According to revTPSS, CaB2C2 (Pnnm, no. 58) has a D(E) averaged from about 0.2 eV below to about 0.2 eV above EF of 0.061 states/eV per atom. At the r2SCAN meta-GGA level, AlBAsSb (Pmm2, no. 25) (+1% biaxial strain parallel to (001), zero out-of-plane strain) shows a D(E) averaged from about 0.2 eV below to about 0.2 eV above EF of 0.034 states/eV per atom, a strain energy per atom of 2.293 meV per atom and an average in-plane stress (tensile positive) of 1.754 GPa. According to DFT (PBEsol), SrCu2Al3 (P6/mmm, no. 191) has a D(E) averaged from about 0.2 eV below to about 0.2 eV above EF of 0.313 states/eV per atom, a Hill shear modulus of 59.12 GPa, a Hill-averaged Young's modulus of 143.4 GPa, a c11 of 147.2 GPa, a c12 of 45.02 GPa and a c13 of 46.46 GPa. According to r²SCAN+SOC, Sr2Zn3Al (Cm, no. 8) has a D(E) averaged from about 0.2 eV below to about 0.2 eV above EF of 0.481 states/eV per atom. According to PBEsol+D3(BJ), β1-Cu3Al (Fm-3m) has a D(E) averaged from about 0.2 eV below to about 0.2 eV above EF of 0.258 states/eV per atom and an avg. Fermi velocity vF of 11.94 10⁵ m/s. At the WC level, Co2GaGe (Fm-3m, no. 225) (+4.5% biaxial strain parallel to (001), zero out-of-plane strain) shows a D(E) averaged from about 0.2 eV below to about 0.2 eV above EF of 0.451 states/eV per atom, an avg. Fermi velocity vF of 4.453 10⁵ m/s, a spin polarization ratio near the Fermi energy of 27.93 % and a max. atomic spin moment ms of 0.684 μB. According to rev-vdW-DF2, ScPt2Ga (P4/mmm) has a D(E) averaged from about 0.2 eV below to about 0.2 eV above EF of 0.377 states/eV per atom and an avg. Fermi velocity vF of 6.381 10⁵ m/s. According to rev-vdW-DF2, Ti2V3CN4 (P-6m2, no. 187) (in the Ti2Nb3CN4 lattice) has a D(E) averaged from about 0.2 eV below to about 0.2 eV above EF of 0.580 states/eV per atom, a spin polarization ratio near the Fermi energy of 28.74 % and a max. atomic spin moment ms of 0.469 μB. At the BEEF-vdW level, InPbS3 (P-31m, no. 162) shows a D(E) averaged from about 0.2 eV below to about 0.2 eV above EF of 0.094 states/eV per atom. At the DFT (PBEsol) level, ZrTiPd (P4/nmm, no. 129) (+1.6% biaxial strain parallel to (001), zero out-of-plane strain) shows a D(E) averaged from about 0.2 eV below to about 0.2 eV above EF of 0.820 states/eV per atom, a strain energy per atom of 8.030 meV per atom and an average in-plane stress (tensile positive) of 4.603 GPa. According to rSCAN, Mo2CuAl5 (P4/mmm, no. 123) has a D(E) averaged from about 0.2 eV below to about 0.2 eV above EF of 0.103 states/eV per atom. According to HSE06 hybrid DFT, Pd2B (Pnnm, no. 58) (-3.6% biaxial strain parallel to (100), zero out-of-plane strain) has a D(E) averaged from about 0.2 eV below to about 0.2 eV above EF of 0.187 states/eV per atom, a strain energy per atom of 44.78 meV per atom and an average in-plane stress (tensile positive) of -17.51 GPa. At the HSE06 hybrid DFT level, AgIn2 (Fm-3m, no. 225) shows a D(E) averaged from about 0.2 eV below to about 0.2 eV above EF of 0.312 states/eV per atom and an avg. Fermi velocity vF of 14.95 10⁵ m/s. According to HSE06 hybrid DFT, ScPt2In (P63/mmc, no. 194) has a D(E) averaged from about 0.2 eV below to about 0.2 eV above EF of 0.496 states/eV per atom. According to DFT (PBEsol), Ba2CaNbO6 (C2/m, no. 12) (uniaxial strain ∥ [100]: -4.5%) has a D(E) averaged from about 0.2 eV below to about 0.2 eV above EF of 0.964 states/eV per atom, a strain energy per atom of 13.98 meV per atom and a longitudinal stress in uniaxial tension (+) or compression (−) of -6.764 GPa. At the MS0 level, Zr2P2O (C2/m, no. 12) shows a D(E) averaged from about 0.2 eV below to about 0.2 eV above EF of 0.139 states/eV per atom. At the HSE06 hybrid DFT level, Hf2WPd (P4/mmm, no. 123) shows a D(E) averaged from about 0.2 eV below to about 0.2 eV above EF of 0.527 states/eV per atom, an avg. Fermi velocity vF of 5.601 10⁵ m/s, a Hill shear modulus of 60.32 GPa, a Hill-averaged Young's modulus of 161.5 GPa, a c11 of 246.9 GPa and a c12 of 152.7 GPa. According to optPBE-vdW, MoCuAl (Fmmm, no. 69) has a D(E) averaged from about 0.2 eV below to about 0.2 eV above EF of 0.547 states/eV per atom. According to HSE06 hybrid DFT, NbAl3 (P4/mmm, no. 123) has a D(E) averaged from about 0.2 eV below to about 0.2 eV above EF of 0.329 states/eV per atom and an avg. Fermi velocity vF of 7.218 10⁵ m/s. According to DFT-LDA, BiAlPAs (P-4m2) (on the lattice of TlAlPAs) has a D(E) averaged from about 0.2 eV below to about 0.2 eV above EF of 0.201 states/eV per atom. According to OFR2, Ti2In2N (R-3m, no. 166) has a D(E) averaged from about 0.2 eV below to about 0.2 eV above EF of 0.541 states/eV per atom. At the SCAN level, Ga2NAs (R3m, no. 160) (6 GPa) shows a D(E) averaged from about 0.2 eV below to about 0.2 eV above EF of 0.106 states/eV per atom. According to DFT-LDA, FeP (Cmcm, no. 63) has a D(E) averaged from about 0.2 eV below to about 0.2 eV above EF of 0.649 states/eV per atom and an avg. Fermi velocity vF of 3.251 10⁵ m/s. According to DFT-LDA, Hf2NbSe2Te4 (P3m1, no. 156) has a D(E) averaged from about 0.2 eV below to about 0.2 eV above EF of 0.404 states/eV per atom. According to OFR2, CoCu3 (R-3m, no. 166) (in the CoPt3 lattice) has a D(E) averaged from about 0.2 eV below to about 0.2 eV above EF of 0.599 states/eV per atom, an avg. Fermi velocity vF of 4.839 10⁵ m/s, a spin polarization ratio near the Fermi energy of -42.92 % and a max. atomic spin moment ms of 1.964 μB. At the DFT-LDA level, ZnWF6 (R-3, no. 148) shows a D(E) averaged from about 0.2 eV below to about 0.2 eV above EF of 1.724 states/eV per atom. According to HSE06 hybrid DFT, Ti4C2PS (P-6m2, no. 187) has a D(E) averaged from about 0.2 eV below to about 0.2 eV above EF of 0.322 states/eV per atom. According to r2SCAN meta-GGA, ScPt2Cd (I-4m2, no. 119) has a D(E) averaged from about 0.2 eV below to about 0.2 eV above EF of 0.335 states/eV per atom, an avg. Fermi velocity vF of 5.915 10⁵ m/s, a direction-averaged ωp of 4.644 eV, an unscreened plasma energy in the basal plane of 4.798 eV, a bare c-axis plasma frequency ωp,c of 4.322 eV and an orientationally averaged ρλ figure of merit of 15.59 10⁻¹⁶ Ω m². According to r2SCAN meta-GGA, MgHfZn2 (Fm-3m, no. 225) (in the MgTiZn2 lattice) has a D(E) averaged from about 0.2 eV below to about 0.2 eV above EF of 0.247 states/eV per atom, an avg. Fermi velocity vF of 6.686 10⁵ m/s, a direction-averaged ωp of 4.585 eV and an orientationally averaged ρλ figure of merit of 18.30 10⁻¹⁶ Ω m². At the r²SCAN-L level, ZrSn2Se4Te2 (P3m1) shows a D(E) averaged from about 0.2 eV below to about 0.2 eV above EF of 0.143 states/eV per atom. According to HSE06 hybrid DFT, antifluorite Rh2As has a D(E) averaged from about 0.2 eV below to about 0.2 eV above EF of 0.265 states/eV per atom and an avg. Fermi velocity vF of 10.74 10⁵ m/s. According to HSE06 hybrid DFT, HfZr2N2 (Immm, no. 71) has a D(E) averaged from about 0.2 eV below to about 0.2 eV above EF of 0.317 states/eV per atom.